Simulation summary

compound  symmetry  case  experimental value  theory  result
MoPN  P63mc  temperature: 300  -  r2SCAN meta-GGA  phonon thermal conductivity κph in the direction where it is highest, from the Boltzmann equation with r2SCAN at 300 K 88.82 W/m-K; isotope-pure κph at T = 300 K, averaged over directions (BTE, r2SCAN) 93.04 W/m-K; four-phonon scattering fraction for heat-carrying modes at 300 K from the Boltzmann transport equation with r2SCAN 1 %; phonon mean free path at 50% cumulative lattice thermal conductivity at 300 K (BTE, r2SCAN) 124.6 nm
CaCu4Al8  I4/mmm  -  -  r2SCAN+rVV10  formation enthalpy -0.28 eV/atom
Zr2Ta3Al  R-3c  -  -  r2SCAN meta-GGA  magnetization M 0.00 μB/atom
BiMgI2  R-3m  -  -  HSE06 hybrid DFT  theoretical band gap Eg 1.04 eV
stibioclaudetite (SbAsO3)  -  -  -  HSE06+D3  formation enthalpy -1.23 eV/atom
LiCu5Be(BF4)F12  P-1  -  -  r2SCAN+rVV10  formation enthalpy -2.37 eV/atom
SrCuScTe3  Cmcm  -  -  HSE06 hybrid DFT  theoretical minimum direct band gap 1.21 eV
C4H5O2N3  P1  -  -  HSE06+D3  magnetization M 0.00 μB/atom
PbTa2Se4  Imm2  -  -  r2SCAN meta-GGA  density 8.57 g cm⁻³; E_compound − E_competing phases 38 meV atom⁻¹; energy of cohesion 4.94 eV/atom; DOS at the Fermi level 0.38 per eV per atom
RbKSe2  P-62m  -  -  r2SCAN+rVV10  formation enthalpy -1.11 eV/atom
TiBeC  P-6m2  -  -  r2SCAN meta-GGA  ρph(300 K) along the best-conducting direction (r2SCAN) 11.97 μΩ-cm; ρ_max/ρ_min over crystal directions in r2SCAN 1.08; ρph(77 K) from Ziman's formula with r2SCAN 0.47 μΩ-cm; temperature coefficient of the phonon-limited resistivity at 300 K in r2SCAN 0.51 % per K; Drude transport lifetime τtr at T = 300 K 86.7 fs; intraband plasma energy at the r2SCAN level 2.11 eV
ferroelectric LiNbO3  R3c  -  smallest direct gap = 3.9 eV (single crystal, 298 K, direct transition)  HSE06 hybrid DFT  theoretical minimum direct band gap 4.99 eV